germanium-I, Hg at a substitutional site ($\mathrm{Hg_{Ge}}$), overall spin moment 2 μB when the defect charge is 0, 1 μB when it is -1 by hybrid DFT (HSE06) (remark: the spin is unsure; less sure for a partly filled level; depends on the cell's size; such values missed their lab check) -> emission linewidth at 0 K for electron capture by the 0 charge state 0.06 eV, PL band width W(0 K) for hole capture by the -1 state 0.05 eV
Si2N2O (space group Cmc21), vacancy of Si, net spin 1 μB at charge +1 and 0 μB at charge 0 by DD-r2SCAN (remark: such values missed their lab check) -> emission linewidth at 0 K for electron capture by the +1 charge state 0.67 eV, PL band width W(0 K) for hole capture by the 0 state 0.62 eV